- germanium (100)-(2×1) with a single hydrogen on each dimer atom, etch step H(g) → H (on its neighbour Ge), with the surface's Ge-Ge parted (the first reaction of H• near the Ge-Ge back bond of (*Ge)2(*GeH)GeH), 1.28 nm² supercell: r²SCAN+rVV10 ΔZPE of reaction (separated reactants → product) 0.18 eV
- hydroxylated monoclinic HfO2(-111), with 2.3 terminal OH, 2.3 bridging OH and 2.3 H2O per nm², surface O atom (bonded to H and Hf, and to Zr of the adsorbate; 0.1 Å below the adsorbate-free surface's top heavy atom) beside the adsorbed product of the step O-H* + Zr(NMe2)4 → O-Zr(NMe2)3* + HNMe2, coverage 0.76 per nm²: PBEsol ΔSCF on r²SCAN+rVV10 geometries (remark: its lab check passed, but had no case like this; the product may have lower forms) binding energy E_b of the oxygen 1s level with respect to the vacuum level of the surface without adsorbates (calibrated to one measured line) 536.51 eV, ΔBE(O 1s) vs. the substrate peak 1.62 eV
- initially bare Ir(100), after adsorbing 0.9 Br per nm², 1.18 nm² cell: r²SCAN+rVV10 (remark: from a provisional projection) mean Br-Ir ICOHP for added Br bonded to 4 Ir -1.41 eV, avg. Br-Ir bond order from ICOBI, added Br on 4 Ir 0.22
- hydroxylated β-Ga₂O₃(010) (5.8 terminal OH/nm², 5.8 bridging OH/nm²), adsorbed product of the step O-GaMe2* + H2O → O-GaMe(OH)* + CH4 (earlier: GaMe3 binds at O-H and loses Me as CH4), θ = 0.73 nm⁻²: r²SCAN on r²SCAN+rVV10 geometries (remark: the product may have lower forms) vacuum level (VL) shift due to the adsorbate, referenced to the adsorbate-free surface -0.28 eV
- amorphous phase of In-Ga-Zn-O with 2:1:2 cation stoichiometry, O atom (neighbours Ga at 1.79 Å (which has 3 O), Zn at 1.91 Å (4 O), In at 2.15 Å (5 O); 2.91 Å from the defect) at an O vacancy with one H 3.8 Å away (charge 0; as H on metal; the missing O was bonded to 2 In and 1 Zn; the metals nearest to the vacant site are Zn at 1.6 Å, Ga at 1.8 Å, Zn at 2.2 Å, Zn at 3.1 Å and In at 3.1 Å): r²SCAN (remark: a learned potential made the glass; this form is never the stable one in HSE06) atomic s spin population ρ_s in the PAW sphere 0.005 electrons, α minus β p-electron population in the atom's PAW sphere 0.063 electrons
- a-Zr₂Al₂O₇, reaction Al-O + H2 → Al-H + H-O of one molecule with one Al-O bond, at a representative 1.83 Å Al–O bond, with the attacked Al coordinated by 5 O, and the leaving O by 2 Al and 1 Zr at 105° and 152° to that bond: PBE0-D3(BJ) on r²SCAN+rVV10 geometries (remark: a learned potential made the glass) calculated zone-centre energy gap of the cell prior to the molecule's arrival 6.10 eV, calculated supercell band gap at Γ with the unreacted molecule nearby 6.10 eV, calculated zone-centre energy gap of the cell at the reaction's saddle point 5.84 eV, calculated E_g(Γ) of the product cell 5.91 eV
- the gas-phase dissociation PtCpMe3⁺ → PtMe3 + Cp⁺: ωB97M-V//ωB97X-D3(BJ) (remark: not checked against measurements) dissociation energy (T = 0 K) 3.84 eV
- amorphous phase of In-Ga-Zn-O with 2:3:1 cation stoichiometry, Zn atom (bonded to 4 O; 3.20 Å from the defect) at interstitial H (charge +1; as a hydroxyl; nearest metals Ga at 2.5 Å, In at 2.6 Å, In at 2.6 Å, In at 2.8 Å and Zn at 3.2 Å): r²SCAN (remark: not checked against measurements; a learned potential made the glass; includes a lasting rearrangement of the glass; without the cell's charged background, about 0.2 eV higher per unit of positive charge; with the core hole its sign may differ) Zn 1s binding energy shift in the initial-state approximation, relative to the Zn mean in the pristine film 0.18 eV, change in the atom's initial-state Zn 1s binding energy on introducing the defect 0.05 eV
- a-InGaO (In:Ga = 1:5), Ga atom (bonded to 5 O at 1.90 to 1.98 Å), melt-quench model no. 6, without defects: LAK on r²SCAN geometries (remark: such values missed their lab check; a learned potential made the glass) ⁷¹Ga NMR quadrupolar coupling parameter C_Q 13.0 MHz
- the gas-phase dissociative ionization e⁻ + Cr(CO)4(PH3) → Cr(CO)4⁺ + PH3 + 2 e⁻: PBE0-D3(BJ)//ωB97X-D3(BJ) (remark: not checked against measurements; a ground state's spin is unsure) thermodynamic threshold energy at 0 K 8.35 eV
- rock salt-type Al₀.₇₅Sc₀.₂₅N:Zn,Zr (4.17% Zn, 4.17% Zr, relative to all cations), fully relaxed, single Al₃₂Sc₁₂Zr₂Zn₂N₄₈ SQS: r²SCAN (remark: the same calculation in r2SCAN+rVV10 missed its lab check) relative energy (wurtzite phase = 0) 199.4 meV per formula unit
- HfN (Fm-3m), Cd migration by the vacancy mechanism, on N's site, paired with a vacancy of N: PBEsol on r²SCAN geometries (remark: not checked against measurements) solute–vacancy binding energy (positive = attractive) 0.26 eV
- a single Mo adatom on Al(111) with Ga in a quarter of its top layer: r²SCAN+rVV10 (remark: functionals disagree on its spin; the added element's arrangement is assumed) shortest distance to an Al atom at the transition state of the lowest-barrier hop 2.58 Å, height above the topmost atom of the clean surface at the saddle point of the lowest-barrier hop 1.92 Å, absolute Hirshfeld spin moment of the adatom at the saddle point of the easiest hop 3.42 μB
- a Si dangling bond (backed by two Si and one O) near the interface of HfO2 on Si(001), 0.6 Å into the Si from interface 2, the lower (001) face of Si against HfO2, total charge 0, reaction: Si• + HCl → Si-Cl + H: r²SCAN (remark: one path at one site in one model; not checked against measurements) reaction energy for infinitely separated reactants and products 0.38 eV
- 2H-AlN, antimony substitutional on nitrogen (Sb_N), spin magnetic moments of 1 and 0 μB in charge states +5 and +4, respectively, metastable in charge state +4: DD-r²SCAN (remark: one charge is never the lowest (negative U); the spin is unsure; an unsure charge correction) ΔQ (+5/+4) 7.49 amu^½ Å, maximum displacement of any atom between the q = +5 and q = +4 geometries 0.71 Å
- reaction Ru(chd)(CO)3* → Ru(chd)(CO)2* + CO* on Ru(10-15) precovered with 11.8 H per nm², 1.69 nm² cell, chd: 1,3-cyclohexadiene: optB88-vdW//rev-vdW-DF2 (remark: the same calculation in rev-vdW-DF2 missed its lab check on clean surfaces' barriers; an adsorbed state may be short-lived; no saddle, as the path falls straight to the products; the top lies below the separated reactants or products) activation energy along the proposed path, from the adsorbed reactant -0.11 eV